Crystal  Symmetry  Functional  Result
Pt3Mn  Cmmm, #65  r2SCAN  d_NN(Mn–Pt) 2.76 Å; closest Pt–Pt contact distance 2.76 Å
Cu4Pd5W  P4/mmm, #123  r2SCAN  d_NN(Pd–Cu) 2.59 Å; d_NN(W–Pd) 2.74 Å
TlPbFeF6  P3  r2SCAN+U  d_NN(Fe–F) 1.93 Å; d_NN(Pb–F) 2.41 Å; d_NN(Tl–F) 2.73 Å
Ti2ON2  P1, #1  r2SCAN  d_NN(Ti–N) 1.93 Å; d_NN(Ti–O) 1.95 Å
Y5Sb4Te  I4/m  r2SCAN+rVV10  d_NN(Y–Sb) 3.05 Å; d_NN(Y–Te) 3.09 Å
AlTlOS  Pca2_1, #29  r2SCAN+rVV10  d_NN(Al–O) 1.81 Å; d_NN(Al–S) 2.16 Å; d_NN(Tl–S) 2.88 Å
ULa2Tl3Se6  C2/m, #12  r2SCAN+rVV10  d_NN(U–Se) 2.95 Å; d_NN(La–Se) 3.01 Å; d_NN(Tl–Se) 3.31 Å
KAu(SO4)2  C2/c  r2SCAN  d_NN(S–O) 1.43 Å; d_NN(Au–O) 2.00 Å; d_NN(K–O) 2.76 Å
Mg2Sr2GeSi  P4mm, #99  r2SCAN  d_NN(Mg–Si) 2.80 Å; d_NN(Mg–Ge) 2.82 Å; d_NN(Sr–Ge) 3.32 Å
AlRhO3  P63/mmc  r2SCAN  d_NN(Al–O) 1.80 Å; d_NN(Rh–O) 2.06 Å
Cu2PdZr  Pmmn, #59  r2SCAN  d_NN(Pd–Cu) 2.63 Å; d_NN(Zr–Pd) 2.72 Å
Y8Cu3Si3S21  P21  r2SCAN  d_NN(Si–S) 2.09 Å; d_NN(Cu–S) 2.16 Å; d_NN(Y–S) 2.71 Å
Pt2Rh3V  Cmmm, #65  r2SCAN  d_NN(V–Rh) 2.59 Å; d_NN(Rh–Pt) 2.64 Å; closest Pt–Pt contact distance 2.69 Å
Gd2OSe2  Pnma, #62  r2SCAN  d_NN(Gd–O) 2.26 Å; d_NN(Gd–Se) 2.83 Å
PdLa2Ge3  Fmmm, #69  r2SCAN  d_NN(Pd–Ge) 2.46 Å; d_NN(La–Ge) 3.30 Å
YPd4ZnAl2  R-3m  r2SCAN  d_NN(Pd–Zn) 2.49 Å; d_NN(Pd–Al) 2.55 Å; d_NN(Y–Pd) 3.01 Å
GaBa3O  Pnma, #62  r2SCAN+rVV10  d_NN(Ba–O) 2.72 Å; d_NN(Ba–Ga) 3.32 Å
V2FeTe4  C2/m, #12  r2SCAN  d_NN(V–Te) 2.66 Å; d_NN(Fe–Te) 2.73 Å
MoW3Cu4O16  P1, #1  r2SCAN  d_NN(Mo–O) 1.76 Å; d_NN(W–O) 1.77 Å; d_NN(Cu–O) 1.93 Å
KRb2F3  Immm, #71  r2SCAN  d_NN(K–F) 2.68 Å; d_NN(Rb–F) 2.77 Å
Cs2SiTe2S  C2/m  r2SCAN+rVV10  d_NN(Si–S) 2.21 Å; d_NN(Si–Te) 2.45 Å; d_NN(Cs–Te) 3.72 Å
MoNpRbO6  C2/m, #12  r2SCAN  d_NN(Mo–O) 1.89 Å; d_NN(Np–O) 1.94 Å; d_NN(Rb–O) 3.17 Å
Au6Cu5Mn  P2/m, #10  r2SCAN  d_NN(Cu–Au) 2.68 Å; d_NN(Mn–Au) 2.72 Å
SnCaGe2O6  C2/c, #15  r2SCAN  d_NN(Ge–O) 1.71 Å; d_NN(Sn–O) 2.09 Å; d_NN(Ca–O) 2.26 Å